{"formula": "TiO2", "sg": "Pnma, orthorhombic", "case": "(001) face, film thickness 13.6 Å", "experimental value": "bulk TiO2 (phase not stated): band gap = 3.03 eV (0 K, direct)", "xc": "GGA-PBE", "calculated VBM–CBM gap [eV]": 2.5}